{"formula": "cleavage of hydrogen from surface-bound AlH2, with AlH and H both staying adsorbed, on θ-CuAl2(001) terminated by aluminum", "xc": "rev-vdW-DF2", "remark": "this method puts whole depositions too far uphill", "surface reaction energy ΔE, each adsorbate in its own cell [eV]": 0.18}
{"formula": "Mo(C6H6)(CO)* → Mo(CO)* + C6H6* on Mo(110) precovered with 8.0 O atoms/nm²", "case": "1.12 nm² cell", "xc": "optB88-vdW//rev-vdW-DF2", "remark": "this method puts whole depositions too far uphill; the layer rearranges into a higher form than its reference, and a lower one may exist", "surface reaction energy ΔE, each adsorbate in its own cell [eV]": 0.70}
{"formula": "bare ruthenium(0001)", "case": "reaction HfCp2Cl2 → Hf(C5H5)2Cl* + Cl* (HfCp2Cl2 = dichlorobis(cyclopentadienyl)hafnium) at a full inhibitor layer of bis(dimethylamino)dimethylsilane (bound by SiMe2(NMe2)2 → SiC6H17N2* + ½ H2; 1.9 per nm²), less one molecule per cell,, 1.57 nm² cell", "xc": "optB88-vdW//r2SCAN+rVV10", "remark": "not checked against measurements", "reaction energy to the adsorbed products, relative to the separated reactants [eV]": -0.58}
{"formula": "Si(110) surface with each topmost Si atom capped by one hydrogen atom", "case": "reaction Si-H* + PH2(tBu) → Si-PH(tBu)* + H2 (PH2(tBu) = (tert-butyl)phosphine), 1.25 nm² cell", "xc": "optB88-vdW//r2SCAN+rVV10", "remark": "not checked against measurements", "reaction energy to the adsorbed products, relative to the separated reactants [eV]": -0.42, "energy of the separated products relative to the separated reactants [eV]": -0.34, "energy cost of desorbing the volatile by-product [eV]": 0.08}
{"formula": "CHCNCH* dissociation to CHCNC* + H* on the IrAl(110) surface exposing both Al and Ir", "xc": "optB88-vdW//rev-vdW-DF2", "remark": "not checked against measurements", "surface reaction energy ΔE, each adsorbate in its own cell [eV]": 0.14}
{"formula": "amorphous SiO2 with 4.1 OH/nm²", "case": "reaction O-H* + HfI4 → O-HfI3* + HI at a full inhibitor layer of (dimethylamino)trimethylsilane (bound by SiMe3(NMe2) + H* → SiC3H9* + C2H7N; 2.8 per nm²), 1.45 nm² cell", "xc": "rev-vdW-DF2//r2SCAN+rVV10", "remark": "not checked against measurements; one patch of a glass that a learned potential made; the slab has a lower form", "reaction energy to the adsorbed products, relative to the separated reactants [eV]": 1.49, "energy of the separated products relative to the separated reactants [eV]": 1.28}
{"formula": "otherwise H-covered Si(001)-2×1, with its top two layers of Ge", "case": "reaction Cl* + H* → HCl(g) (recombinative desorption) at the two atoms of one dimer (Ge-Cl and Ge-H), 2.36 nm² cell", "xc": "HSE06-D3(BJ)//r2SCAN+rVV10 with a ωB97M-V cluster correction", "remark": "not checked against measurements", "reaction energy ΔEr to the isolated products [eV]": 2.16, "ΔE(ads. products), pre-desorption reaction energy [eV]": 1.84, "energy needed to release the adsorbed product into the gas phase [eV]": 0.32}
{"formula": "glassy Y2O3", "case": "reaction Y-O + H2O → Y-OH + H-O of one molecule with one Y-O bond, at one 2.49 Å bond picked as typical, with the attacked Y bonded to 5 O, and the leaving O to 4 Y at angles of 102°, 114° and 115° to the bond", "xc": "PBE0-D3(BJ) on r2SCAN+rVV10 geometries", "remark": "the same calculation in r2SCAN+rVV10 missed its lab check on reaction energies; a learned potential made the glass; other bonds change too; the search is unsure in glasses with a metal; the molecule falls apart with no barrier; the attacked bond doesn't fully break", "E(product) − E(empty glass) − E(free molecule) [eV]": 0.42}